Calculated properties

decomposition of adsorbed HCOOH to adsorbed HCO and adsorbed OH on Rh(111) with 9.9 preadsorbed F atoms per nm², 1.01 nm² cell by r2SCAN+rVV10//rev-vdW-DF2 (remark: not checked against measurements; the slab's lower magnetic state isn't used) -> reaction energy (each species adsorbed separately) 0.95 eV
the reaction HCOOH* → HCOO* + H* on Ru(0001) precovered with 1.3 hfac per nm², 1.59 nm² cell, hfac: hexafluoroacetylacetonate by r2SCAN+rVV10//rev-vdW-DF2 (remark: the same calculation in rev-vdW-DF2 missed its lab check on clean surfaces' barriers; an adsorbed state may be short-lived) -> activation barrier from the adsorbed reactant 0.56 eV
polar orthorhombic (Pca21) HfO2 with Be on 3.12% of the cation sites and compensating vacancies on 1.56% of the O sites, (001) film at 0% biaxial strain, one quasi-random Hf31BeO63 cell, uniform polarization reversal with oxygen crossing the cation planes, through Pbcm by r2SCAN+rVV10 (remark: this method missed its lab check; real films switch at far lower fields) -> intrinsic coercive field from the path's steepest slope (forward) 25.8 MV/cm, intrinsic coercive field from the path's steepest slope (backward) 17.3 MV/cm
Q³ α-cristobalite SiO2(101) surface (4.9 SiOH nm⁻²), band of the torsion of OH bonded to Si (one mode per cell) at the reacting site before the step Hf-O-H* + ZnEt2 → Hf-O-ZnEt* + C2H6 (earlier: HfCl4 binds at O-H and loses Cl as HCl, then H2O replaces the grafted group's Cl with OH, releasing HCl (three times)), 1.6 nm² cell by r2SCAN+rVV10 (remark: not checked against measurements) -> infrared intensity (per cell, field normal to the surface) 23 km/mol
third intermediate along the aqueous HF2⁻ etching pathway of silicon nitride, modeled as Si-N bond cleavage in the Si(NH2)2(OH)-NHSiH3 cluster, 1 further explicit water, etchant at 1 mol/L, associative path; at this point: adduct by B3LYP-D4/C-PCM -> Si-N distance (bond to the leaving group) 1.988 Å, Si-F distance (new bond) 1.666 Å, angle between the new bond and the bond to the leaving group 88 degrees
β-Si3N4, vanadium-for-Si substitution, charge 0, spin 1/2, about Cs symmetry, nucleus: Si with 4 N at 1.71 to 1.74 Å, 2.96 Å from the atom with the most spin, mean of 2 alike by HSE06 hybrid DFT (remark: the isotropic part lacks core polarization) -> principal ²⁹Si hyperfine value (smallest in size) -18.6 MHz, principal ²⁹Si hyperfine value (middle in size) -18.9 MHz, principal ²⁹Si hyperfine value (largest in size) -23.7 MHz
HfZrO4 (P21), Pd-for-Hf substitution, an ordered alloy by r2SCAN with HSE06 band edges (remark: less sure for a partly filled d or f shell; the host's gap may be too narrow) -> transition level above valence band (-2/-3) 3.83 eV, transition level below conduction band (-2/-3) 1.87 eV, transition level above valence band (-3/-4) 4.16 eV, transition level below conduction band (-3/-4) 1.55 eV
polar orthorhombic Hf0.75Zr0.25O2 with Ge substituting for 6.25% of the cations, stress-free, one quasi-random Hf23Zr7Ge2O64 cell, uniform polarization reversal through the tetragonal structure by r2SCAN+rVV10 (remark: not checked against measurements) -> switching barrier 36.7 meV per formula unit, energy of the reversed state relative to the start, with the dopants left in place 8.2 meV per formula unit, spontaneous polarization (half the charge switched along c) 44.9 μC/cm²
bare monoclinic HfO2(-111), surface Hf atom (bonded to 6 O, and to N of the adsorbate; 1.4 Å below the adsorbate-free surface's top heavy atom; one of 2 alike) beside intact adsorbed benzotriazole, coverage 0.76 per nm² by PBEsol ΔSCF on r2SCAN+rVV10 geometries (remark: its lab check passed, but had no case like this; its calibration, in a metal, may not carry over; at best metastable, as a reacted form is lower; less sure for a transition metal in a compound) -> core-level Hf 4f7/2 binding energy (from the vacuum level of the adsorbate-free surface, calibrated to one measured line) 21.35 eV
amorphous InGaZnO_x (In/Ga/Zn molar ratio 10/1/1), O atom (bonded to 4 In; 3.95 Å from the defect) at interstitial H (charge -1; as H on metal; nearest metals In at 1.8 Å, Zn at 2.7 Å, In at 2.9 Å, In at 3.3 Å and Ga at 3.3 Å) by HSE06 on r2SCAN geometries (remark: such values missed their lab check; a learned potential made the glass; the structure isn't a minimum in HSE06; usually not the lowest form at this charge) -> quadrupole coupling C_Q of ¹⁷O -1.38 MHz
amorphous InGaZnO4 quenched at 270 K/ps, O atom (bonded to 1 Ga and 3 Zn; 2.98 Å from the defect) at interstitial H (charge -1; as a hydroxyl; nearest metals Zn at 2.3 Å, Zn at 2.4 Å, In at 3.0 Å, Ga at 3.0 Å and In at 3.0 Å) by HSE06 on r2SCAN geometries (remark: such values missed their lab check; a learned potential made the glass; metals trap two of the electrons, and in HSE06 such forms are almost never as stable as charge +1) -> quadrupole coupling C_Q of ¹⁷O 2.13 MHz
bixbyite In2O3 (Ia-3), Y on In's site, C2-symmetric In site, charge +2 by DFT (PBEsol) -> distance from Y to O (the 2 nearest O) 2.20 Å, stretching force constant between Y and O (the 2 nearest O) 7.0 eV/Å², distance from Y to O (the 3rd to 4th nearest O) 2.21 Å, stretching force constant between Y and O (the 3rd to 4th nearest O) 5.6 eV/Å², distance from Y to O (the 5th to 6th nearest O) 2.22 Å, stretching force constant between Y and O (the 5th to 6th nearest O) 7.0 eV/Å²
reaction MoH2Cp2* → MoHCp2* + H* on Mo(110) by optB88-vdW//rev-vdW-DF2 (remark: this method puts whole depositions too far uphill; an adsorbate's ring lies on the surface, and has nearly left its metal) -> reaction energy (each species adsorbed separately) -0.19 eV
Al-substituting Co at the [001] symmetric tilt Σ5 (310) grain boundary in CsCl-type IrAl, substituting on the most compressed Al site, one solute atom per 0.85 nm² by r2SCAN meta-GGA (remark: not checked against measurements) -> segregation energy from a substitutional site in bulk IrAl (negative if bound) 0.66 eV
F⁻-mediated splitting of Hf(OH)3-OHf(OH)3 (HfO2 model cluster) at its Hf–O bond under aqueous conditions, 3 further explicit waters, etchant at 1 mol/L, a path on which the metal first binds the new group by PBE0-D3(BJ)/SMD//B3LYP-D4 (remark: this method missed its lab check; the metal has fewer neighbors than in many solids, so may react far more easily than its film; the metal may hold too few waters; ωB97M-V's barriers on metals are below measured ones; forms with a further bridge, which can be much lower, were left out) -> Gibbs energy barrier at 25 °C (largest rise from the reactants or any minimum reached first) 52.9 kJ/mol, log10 of the Eyring rate per bond in s⁻¹ (25 °C, 1 mol/L of etchant) 3.5
TiSi2 (Fddd), Os migration by the vacancy mechanism, on Ti's site, paired with a vacancy of Ti, axes a < b < c by PBEsol on r2SCAN geometries (remark: not checked against measurements; activation energies built on it missed their lab check) -> migration barrier (along [011]) 4.62 eV, upper bound on the migration barrier (in all three dimensions) 4.96 eV, top of the highest hop in which the guest moves (above the lowest guest-vacancy pair) 4.62 eV